HfTiSi2O8 (space group Immm) by DFT (r2SCAN) -> ρ 5.913 g cm⁻³, mean nearest-neighbour (NN) spacing 1.833 angstrom, unit cell dimension a 5.739 angstrom, b-axis length 6.263 angstrom, lattice constant c 6.415 angstrom, ⟨dNN⟩ (Ti site, 6-fold coordination) 1.963 angstrom
CaHF (space group F-43m) by DFT (PBEsol) -> ρ 2.538 g cm⁻³, mean nearest-neighbour (NN) spacing 2.337 angstrom, unit cell dimension a 5.398 angstrom, ⟨dNN⟩ (Ca site, 8-fold coordination) 2.337 angstrom
ZrSiC2 (space group P3m1) by DFT (PBE) -> ρ 4.422 g cm⁻³, mean nearest-neighbour (NN) spacing 1.991 angstrom, unit cell dimension a 3.342 angstrom, lattice constant c 11.13 angstrom, ⟨dNN⟩ (Zr site, 4-fold coordination) 2.149 angstrom
W2MoNbS8 (space group P-6m2) by PBE+D3(BJ) -> ρ 6.382 g cm⁻³, mean nearest-neighbour (NN) spacing 2.419 angstrom, unit cell dimension a 3.188 angstrom, lattice constant c 24.04 angstrom, ⟨dNN⟩ (Nb site, 6-fold coordination) 2.441 angstrom